## adsorbed CHCHCCHO on Rh(100)
rev-vdW-DF2 results
shortest adsorbate-to-substrate C–Rh bond distance: 2.01 angstrom
shortest adsorbate-to-substrate O–Rh bond distance: 2.12 angstrom
internal C-H bond length of the adsorbate: 1.10 angstrom
longest C-C bond length in the adsorbate: 1.44 angstrom
internal C-O bond length of the adsorbate: 1.33 angstrom